Computed values

## CrB-type LuGa
r2SCAN results
E_form: -0.69 eV/atom

## LiGa2V3O8 [R-3m]
HSE06 results
net spin moment: 0.00 μ_B/atom

## Dy4NiHg [F-43m]
PBEsol+DMFT at 600 K with a fixed double counting, paramagnetic results
remark: 4f levels left out; 4f moments left out
DMFT bandgap Eg in the PM phase: 0.0 eV
largest DMFT instantaneous local moment m_inst along the spin quantisation axis: 1.02 μ_B
largest dynamically screened local magnetic moment along a single axis in the paramagnetic phase (DMFT): 0.02 μ_B

## Gd₂Be₂GeO₇ [P4̄2₁m]
r2SCAN results
E_form: -3.08 eV/atom

## sodium metaborate [R3̄c]
r2SCAN results
bulk modulus B0: 54 GPa

## CoSn2 [I4/mcm]
r2SCAN results
largest atom-resolved magnetic moment: 0.59 μ_B
magnetization: 0.00 T
magnitude of the spin polarization at the Fermi level: 0.00 %
energy by which FM order is favored over the best competing order: -18 meV per magnetic atom

## scandium bismuth selenide Sc₅Bi₄Se [I4/mmm]
r2SCAN results
bulk modulus B0: 66 GPa

## erbium cobalt ruthenium germanide Er₂CoRu₃Ge₄ [P4̄m2]
PBEsol+DMFT at 600 K with a fixed double counting results
remark: 4f levels left out
smaller of the magnetic-ion shares of the valence and conduction band edge states in DMFT, taken as 0 when no gap exists or a wide band sets it: 0.00 %